Calculated properties

TaVCSi in R3m
functional: PBEsol
average DOS within approximately ±0.2 eV of the Fermi level: 0.902 states/eV per atom
Fermi velocity averaged over the Fermi surface: 3.484 10⁵ m/s

In2Pd3Ag3Au2 in Pm, Pm order with 42% unlike pairs
functional: WC
average DOS within approximately ±0.2 eV of the Fermi level: 0.315 states/eV per atom

Si5Ge2Sn3 in R3m, -1.5% biaxial strain in the (0001) plane
functional: PBE
remark: doubtful
average DOS within approximately ±0.2 eV of the Fermi level: 0.167 states/eV per atom

Mo2WTa2 in C2/m, +1.5% biaxial strain in the (001) plane
functional: PBEsol
average DOS within approximately ±0.2 eV of the Fermi level: 0.497 states/eV per atom
strain energy: 7.768 meV per atom
mean in-plane stress (negative in compression): 5.269 GPa

V4GaAlB4 in Cmmm
functional: PBEsol
average DOS within approximately ±0.2 eV of the Fermi level: 0.929 states/eV per atom

CsCl-type CdSc
functional: RPBE
average DOS within approximately ±0.2 eV of the Fermi level: 1.079 states/eV per atom
Fermi velocity averaged over the Fermi surface: 3.352 10⁵ m/s
arithmetic mean of the Voigt and Reuss shear moduli: 33.93 GPa
VRH Young's modulus: 86.55 GPa
stiffness matrix element C11: 85.10 GPa
stiffness matrix element C12: 53.75 GPa

white tin (elemental tin)
functional: LDA
average DOS within approximately ±0.2 eV of the Fermi level: 0.510 states/eV per atom
Fermi velocity averaged over the Fermi surface: 12.27 10⁵ m/s

dicobalt silicide (Co2Si) in P63/mmc, at 3 GPa
functional: LDA
average DOS within approximately ±0.2 eV of the Fermi level: 0.937 states/eV per atom